Calculated properties

With r²SCAN, we obtain for the 193Ir Mössbauer spectrum of Ba2RuIrO6 [R-3m] a ⟨δ⟩ relative to Ir metal of -1.33 mm/s.
With r²SCAN, we obtain for monoclinic YZrPt2 [P2_1/m] an average Bader charge of Y of 1.75 e, an average Bader charge of Zr of 1.77 e and an average Bader charge of Pt of -1.76 e.
Calculations on tetragonal CaOs2P2 [I4/mmm] with r²SCAN yield a first-neighbor distance r(Os–P) of 2.34 angstrom and a first-neighbor distance r(Ca–P) of 3.17 angstrom.
With r2SCAN+rVV10, we obtain for orthorhombic RbAgZnSe2 [Cmme] a number of 4p electrons per rubidium atom in filled states of 6.0, a mean energy of the filled rubidium 4p states measured from the valence band edge of -11.24 eV, a number of 4d electrons per silver atom in filled states of 9.8, a mean energy of the filled silver 4d states measured from the valence band edge of -3.71 eV, a number of 3d electrons per zinc atom in filled states of 10 and a mean energy of the filled zinc 3d states measured from the valence band edge of -6.59 eV.
Calculations on tetragonal HfCoAs2 [P4/nmm] with r²SCAN yield a real part of the dielectric function at 633 nm of -3.9 and an imaginary dielectric function ε2(633 nm) of 21.
With r²SCAN, we obtain for Ag2ZnAlS4 [I-4] a main component Vzz of the EFG tensor at Zn of -0.45 ×10²¹ V/m², a quadrupole asymmetry parameter for zinc of 0.00, a Zn NQCC (absolute value) of 1.34 MHz, a highest NQR transition frequency for Zn of 0.401 MHz, a main component Vzz of the EFG tensor at Al of 0.10 ×10²¹ V/m² and a quadrupole asymmetry parameter for aluminum of 0.00.
With r²SCAN, we obtain for tetragonal SrAu2Al2 [P4/nmm] a ΔHf of -0.7 eV per atom.
With r2SCAN+rVV10, we obtain for triclinic C16H16N2O2S [P-1] an average Bader charge of C of 0.20 e, an average Bader charge of H of 0.11 e, an average Bader charge of O of -1.19 e, an average Bader charge of N of -1.32 e and an average Bader charge of S of 0.00 e.